Calculated properties

* AgPt₃La₂Ge₄ [C222, no. 21]: DFT-LDA mean density of states in a window of roughly ±0.4 eV centred on EF 0.476 states/eV per atom
* Cr₅V₃ [Im-3m, no. 229], neutral vanadium-on-chromium antisite defect (next to 8 Cr), supercell of 32 atoms: r²SCAN mean density of states in a window of roughly ±0.4 eV centred on EF 0.825 states/eV per atom
* AlCu₄CoRu₂ [R3m, no. 160], Pd_Ru defect (next to 3 Al, 1 Co, 7 Cu and 3 Ru), 1 in every 8 substituted: GGA-PBEsol mean density of states in a window of roughly ±0.4 eV centred on EF 0.735 states/eV per atom, electron spin polarization in an energy window around EF -14.48 %, net magnetic moment of the simulation cell (spin only) 8.822 μB, largest local spin magnetic moment μ_spin 1.627 μB
* PtCo₄Ir₃ [P4mm, no. 99]: BEEF-vdW mean density of states in a window of roughly ±0.4 eV centred on EF 1.302 states/eV per atom, electron spin polarization in an energy window around EF -17.93 %, largest local spin magnetic moment μ_spin 1.726 μB
* C40 TaSi2 [P6422]: SCAN mean density of states in a window of roughly ±0.4 eV centred on EF 0.283 states/eV per atom
* YLa₅P₂As₄ [C2/m, no. 12]: HSE mean density of states in a window of roughly ±0.4 eV centred on EF 0.057 states/eV per atom
* ordered Mo₀.₂₅W₀.₇₅Pt₂ [C2/m, no. 12]: TM mean density of states in a window of roughly ±0.4 eV centred on EF 0.538 states/eV per atom
* Ir₉HfSc₂ [P4/mmm, no. 123], Pt_Ir defect (site 1 of 4), 1 in every 18 substituted: HISS mean density of states in a window of roughly ±0.4 eV centred on EF 0.581 states/eV per atom